Computed values

Calculations on hexagonal Ga2 Hf6 W1 (P-62m, no. 189) with DFT (PBEsol) yield a DOS within ~0.2 eV of E_F of 0.705 states/eV per atom. Calculations on orthorhombic Au1 Co1 Sn8 (C222, no. 21) with LAK yield a DOS within ~0.2 eV of E_F of 0.304 states/eV per atom. With LDA (VWN), we obtain for orthorhombic Al2 Co1 Cu1 (Cmme, no. 67) ((001) biaxial strain, ε = +3%) a DOS within ~0.2 eV of E_F of 0.139 states/eV per atom. With DFT (PBE), we obtain for cubic Ir1 Lu2 Ni1 (Fm-3m, no. 225) a DOS within ~0.2 eV of E_F of 0.489 states/eV per atom and an average v_F of 6.405 10⁵ m/s. With r2SCAN meta-GGA, we obtain for C15 TiCo2 a DOS within ~0.2 eV of E_F of 1.334 states/eV per atom. With DFT-LDA, we obtain for Au (Fm-3m) a DOS within ~0.2 eV of E_F of 0.271 states/eV per atom, an average v_F of 13.87 10⁵ m/s, a shear modulus (VRH average) of 39.35 GPa, an E_VRH of 111.2 GPa, an elastic constant C11 of 234.9 GPa and an elastic constant C12 of 199.7 GPa. In the lab, it shows a shear modulus of 27 GPa (approximate value), a Young's modulus of 80 GPa (fcc, 298 K), a C11 of 186 GPa (fcc) and a C12 of 162.8 GPa (A1, single crystal, 298 K, adiabatic). Calculations on ZnZr2 (I4/mmm) with PW91 yield a DOS within ~0.2 eV of E_F of 1.060 states/eV per atom and an average v_F of 2.906 10⁵ m/s. With rev-vdW-DF2, we obtain for tetragonal Al3 Ru1 W1 (I4mm, no. 107) a DOS within ~0.2 eV of E_F of 0.759 states/eV per atom.